Task: estimate the DFT-r2SCAN result for an O atom (bonded to 3 Ga; 3.18 Å from the defect) at an O vacancy holding one H (charge +1; as H on metal; the missing O was bonded to 3 Ga; nearest metals Ga at 1.7 Å, Ga at 2.5 Å, Ga at 2.6 Å, Ga at 3.6 Å and Ga at 3.6 Å) in amorphous Ga₂O₃ (remark: not checked against measurements; a learned potential made the glass; includes a lasting rearrangement of the glass; without the cell's charged background, about 0.2 eV higher per unit of positive charge; with the core hole its sign may differ).
Answer: initial-state O 1s binding-energy shift (relative to its element's mean in the defect-free film) -0.56 eV and initial-state O 1s binding-energy shift (relative to the same atom without the defect) -0.04 eV

Task: estimate the DFT-r2SCAN result for an O atom (bonded to 3 Ga; 3.94 Å from the defect) at interstitial H (charge -1; as a hydroxyl; nearest metals In at 2.6 Å, In at 2.7 Å, Ga at 2.8 Å, In at 2.8 Å and In at 3.0 Å) in amorphous phase of InGaZnO₄ (270 K/ps quench) (remark: not checked against measurements; a learned potential made the glass; metals trap two of the electrons, and in HSE06 such forms are almost never as stable as charge +1; includes a lasting rearrangement of the glass; without the cell's charged background, about 0.2 eV higher per unit of positive charge; with the core hole its sign may differ).
Answer: initial-state O 1s binding-energy shift (relative to its element's mean in the defect-free film) 0.73 eV and initial-state O 1s binding-energy shift (relative to the same atom without the defect) -0.02 eV

Q: What does DFT-r2SCAN give for an O atom (bonded to 2 In and 1 Zn; to 2 In and 2 Zn without the defect; 3.03 Å from the defect) at an O vacancy holding one H (charge +1; as H on metal; the missing O was bonded to 1 In and 3 Zn; nearest metals Zn at 1.9 Å, Zn at 2.0 Å, Zn at 2.2 Å, In at 2.4 Å and Zn at 3.0 Å) in amorphous indium zinc oxide with an atomic In:Zn ratio of 1:1 (remark: not checked against measurements; a learned potential made the glass; without the cell's charged background, about 0.2 eV higher per unit of positive charge; with the core hole its sign may differ)?
A: The initial-state O 1s binding-energy shift (relative to its element's mean in the defect-free film) is -0.26 eV and the initial-state O 1s binding-energy shift (relative to the same atom without the defect) is -0.36 eV.

Q: What does DFT-r2SCAN give for an O atom (bonded to 3 In; 2.24 Å from the defect) at an O vacancy holding two H (charge +2; as one H on metal and a hydroxyl; the missing O was bonded to 4 In and 1 Zn; nearest metals Zn at 2.0 Å, In at 2.3 Å, In at 2.6 Å, In at 2.7 Å and In at 2.8 Å) in amorphous In-Zn oxide (In:Zn = 5:1) (remark: not checked against measurements; a learned potential made the glass; without the cell's charged background, about 0.2 eV higher per unit of positive charge; with the core hole its sign may differ)?
A: The initial-state O 1s binding-energy shift (relative to its element's mean in the defect-free film) is -0.34 eV and the initial-state O 1s binding-energy shift (relative to the same atom without the defect) is -0.02 eV.

Q: What does DFT-r2SCAN give for an O atom (bonded to 2 Ga and 1 Zn; 3.00 Å from the defect) at interstitial H (charge +1; as a hydroxyl; nearest metals Ga at 2.2 Å, Ga at 2.3 Å, Ga at 2.6 Å, Ga at 2.8 Å and Ga at 3.4 Å) in amorphous gallium zinc oxide with an atomic Ga:Zn ratio of 2:1 (remark: not checked against measurements; a learned potential made the glass; without the cell's charged background, about 0.2 eV higher per unit of positive charge; with the core hole its sign may differ)?
A: The initial-state O 1s binding-energy shift (relative to its element's mean in the defect-free film) is 0.26 eV and the initial-state O 1s binding-energy shift (relative to the same atom without the defect) is 0.02 eV.

Q: What does DFT-r2SCAN give for an O atom (bonded to 1 Ga and 3 Zn; 2.91 Å from the defect) at an O vacancy holding one H (charge -1; as H on metal; the missing O was bonded to 4 Zn; nearest metals Zn at 1.7 Å, Zn at 2.1 Å, Zn at 2.2 Å, Zn at 2.7 Å and Ga at 3.1 Å) in amorphous Ga-Zn oxide (Ga:Zn = 1:5) (remark: not checked against measurements; a learned potential made the glass; it may ionize in a larger cell; metals trap two of the electrons, and in HSE06 such forms are almost never as stable as charge +1; without the cell's charged background, about 0.2 eV higher per unit of positive charge; with the core hole its sign may differ)?
A: The initial-state O 1s binding-energy shift (relative to its element's mean in the defect-free film) is -0.34 eV and the initial-state O 1s binding-energy shift (relative to the same atom without the defect) is -0.10 eV.

Q: What does DFT-r2SCAN give for an O atom (bonded to 2 In and 2 Zn; 2.56 Å from the defect) at an O vacancy (charge +2; the missing O was bonded to 1 In and 3 Zn; nearest metals Zn at 1.9 Å, In at 2.6 Å, Zn at 2.7 Å, Zn at 2.7 Å and Zn at 3.1 Å) in amorphous indium zinc oxide with an atomic In:Zn ratio of 1:3 (remark: not checked against measurements; a learned potential made the glass; without the cell's charged background, about 0.2 eV higher per unit of positive charge; with the core hole its sign may differ)?
A: The initial-state O 1s binding-energy shift (relative to its element's mean in the defect-free film) is 0.57 eV and the initial-state O 1s binding-energy shift (relative to the same atom without the defect) is 0.54 eV.

Q: What does DFT-r2SCAN give for an O atom (bonded to 1 In, 1 Ga and 2 Zn; 2.56 Å from the defect) at an O vacancy (charge 0; the missing O was bonded to 3 In and 1 Zn; nearest metals In at 1.9 Å, In at 2.0 Å, In at 2.4 Å, Zn at 2.7 Å and Ga at 3.6 Å) in amorphous indium gallium zinc oxide with an atomic ratio of In:Ga:Zn = 4:1:1 (remark: not checked against measurements; a learned potential made the glass; it may ionize in a larger cell; with the core hole its sign may differ)?
A: The initial-state O 1s binding-energy shift (relative to its element's mean in the defect-free film) is -0.01 eV and the initial-state O 1s binding-energy shift (relative to the same atom without the defect) is 0.32 eV.

Task: estimate the DFT-r2SCAN result for an O atom (bonded to 2 In and 1 Ga; 2.49 Å from the defect) at an O vacancy (charge +2; the missing O was bonded to 1 In, 1 Ga and 2 Zn; nearest metals Zn at 1.8 Å, In at 2.1 Å, Zn at 2.5 Å, Ga at 2.7 Å and Zn at 3.1 Å) in amorphous indium gallium zinc oxide with an atomic ratio of In:Ga:Zn = 2:1:3 (remark: not checked against measurements; a learned potential made the glass; includes a lasting rearrangement of the glass; without the cell's charged background, about 0.2 eV higher per unit of positive charge; with the core hole its sign may differ).
Answer: initial-state O 1s binding-energy shift (relative to its element's mean in the defect-free film) 0.55 eV and initial-state O 1s binding-energy shift (relative to the same atom without the defect) 0.42 eV

Q: What does DFT-r2SCAN give for an O atom (bonded to 4 Ga; 3.63 Å from the defect) at interstitial H (charge -1; as H on metal; nearest metals Ga at 1.6 Å, Ga at 2.5 Å, Ga at 2.8 Å, Ga at 3.0 Å and Ga at 3.3 Å) in amorphous Ga-Zn oxide (Ga:Zn = 5:1) (remark: not checked against measurements; a learned potential made the glass; usually not the lowest form at this charge; without the cell's charged background, about 0.2 eV higher per unit of positive charge; with the core hole its sign may differ)?
A: The initial-state O 1s binding-energy shift (relative to its element's mean in the defect-free film) is -0.48 eV and the initial-state O 1s binding-energy shift (relative to the same atom without the defect) is -0.30 eV.

Task: estimate the DFT-r2SCAN result for an O atom (bonded to 3 In and 1 Ga; 3.70 Å from the defect) at an O vacancy (charge 0; the missing O was bonded to 3 In and 1 Zn; nearest metals Zn at 1.8 Å, In at 1.9 Å, In at 2.1 Å, In at 2.2 Å and In at 3.6 Å) in amorphous indium gallium zinc oxide with an atomic ratio of In:Ga:Zn = 2:1:1 (remark: not checked against measurements; a learned potential made the glass; includes a lasting rearrangement of the glass; with the core hole its sign may differ).
Answer: initial-state O 1s binding-energy shift (relative to its element's mean in the defect-free film) -0.27 eV and initial-state O 1s binding-energy shift (relative to the same atom without the defect) -0.06 eV

Q: What does DFT-r2SCAN give for an O atom (neighbours Ga at 1.91 Å (which has 4 O), Zn at 1.96 Å (3 O), Zn at 2.07 Å (4 O), Zn at 2.14 Å (4 O); 3.06 Å from the defect) at an O vacancy holding one H (charge -1; as H on metal; the missing O was bonded to 1 Ga and 3 Zn; nearest metals Ga at 1.5 Å, Zn at 1.7 Å, Zn at 1.8 Å, Zn at 2.0 Å and Ga at 3.3 Å) in amorphous gallium zinc oxide with an atomic Ga:Zn ratio of 1:1 (remark: not checked against measurements; a learned potential made the glass; metals trap two of the electrons, and in HSE06 such forms are almost never as stable as charge +1; without the cell's charged background, about 0.2 eV higher per unit of positive charge; with the core hole its sign may differ)?
A: The initial-state O 1s binding-energy shift (relative to its element's mean in the defect-free film) is 0.56 eV and the initial-state O 1s binding-energy shift (relative to the same atom without the defect) is 0.48 eV.

Task: estimate the DFT-r2SCAN result for an O atom (bonded to 1 In, 1 Ga and 1 Zn; 3.59 Å from the defect) at interstitial H (charge -1; as a hydroxyl; nearest metals Zn at 2.5 Å, Ga at 2.5 Å, In at 2.6 Å, Zn at 2.6 Å and Zn at 2.9 Å) in amorphous indium gallium zinc oxide with an atomic ratio of In:Ga:Zn = 1:3:6 (remark: not checked against measurements; a learned potential made the glass; metals trap two of the electrons, and in HSE06 such forms are almost never as stable as charge +1; includes a lasting rearrangement of the glass; without the cell's charged background, about 0.2 eV higher per unit of positive charge; with the core hole its sign may differ).
Answer: initial-state O 1s binding-energy shift (relative to its element's mean in the defect-free film) -0.40 eV and initial-state O 1s binding-energy shift (relative to the same atom without the defect) 0.10 eV

Task: estimate the DFT-r2SCAN result for an O atom (bonded to 3 Ga; 2.76 Å from the defect) at an O vacancy holding one H (charge +1; as H on metal; the missing O was bonded to 1 In and 2 Ga; nearest metals Ga at 1.7 Å, Ga at 1.9 Å, In at 2.2 Å, Ga at 3.4 Å and In at 3.4 Å) in amorphous In-Ga-Zn oxide (In:Ga:Zn = 1:4:1) (remark: not checked against measurements; a learned potential made the glass; without the cell's charged background, about 0.2 eV higher per unit of positive charge; with the core hole its sign may differ).
Answer: initial-state O 1s binding-energy shift (relative to its element's mean in the defect-free film) 0.52 eV and initial-state O 1s binding-energy shift (relative to the same atom without the defect) 0.11 eV

Task: estimate the DFT-r2SCAN result for an O atom (neighbours Zn at 1.93 Å (which has 4 O), Zn at 2.02 Å (4 O), In at 2.06 Å (5 O)) in amorphous indium gallium zinc oxide with an atomic ratio of In:Ga:Zn = 4:2:3 (undefected host, quenched structure no. 1) (remark: not checked against measurements; a learned potential made the glass).
Answer: initial-state O 1s binding-energy shift (relative to its element's mean in the defect-free film) -0.54 eV

Q: What does DFT-r2SCAN give for an O atom (bonded to 1 In and 3 Zn; 3.19 Å from the defect) at an O vacancy (charge 0; the missing O was bonded to 1 In, 1 Ga and 2 Zn; nearest metals Ga at 1.6 Å, Zn at 1.7 Å, In at 2.4 Å, Zn at 2.6 Å and Zn at 3.3 Å) in amorphous indium gallium zinc oxide with an atomic ratio of In:Ga:Zn = 1:1:4 (remark: not checked against measurements; a learned potential made the glass; with the core hole its sign may differ)?
A: The initial-state O 1s binding-energy shift (relative to its element's mean in the defect-free film) is 0.03 eV and the initial-state O 1s binding-energy shift (relative to the same atom without the defect) is 0.07 eV.